| formula | symmetry | system | method | remark | ΔE_sub [eV] |
|---|---|---|---|---|---|
| Hf2Ti3VN6 | #6 | boron at the nitrogen position (B_N) (next to 2 Hf, 2 Ti and 2 V), 1-in-12 replacement | r2SCAN | doubtful: two programs disagree under PBEsol | 2.54 |
| Li2BaMg2Si2 | #166 | cadmium at the lithium position (Cd_Li), 1-in-14 replacement | BEEF-vdW | doubtful: it includes the strain energy of another functional's geometry | 0.53 |
| Fr2NaAlCl6 | #225 | lead at the sodium position (Pb_Na), 1-in-4 replacement | LDA | doubtful: it includes the strain energy of another functional's geometry | 4.04 |
| Ca5Ga3 | #69 | sodium at the calcium position (Na_Ca) (4-fold site), 1-in-20 replacement | r2SCAN | - | 0.62 |
| LaY2Pd9 | #123 | copper at the palladium position (Cu_Pd) (site 2 of 4), 1-in-18 replacement | HSE06 | doubtful: it includes the strain energy of another functional's geometry | 0.71 |
| Pd6SnTe2 | #8 | titanium at the tin position (Ti_Sn), 1-in-4 replacement | N12 | doubtful: it includes the strain energy of another functional's geometry | 0.04 |
| MgTaRuCo | #216 | nickel at the cobalt position (Ni_Co), 1-in-8 replacement | HSE06 | - | 0.05 |
| FeCo2AlC | #10 | manganese at the iron position (Mn_Fe), 1-in-6 replacement | HSE06 | doubtful | -0.08 |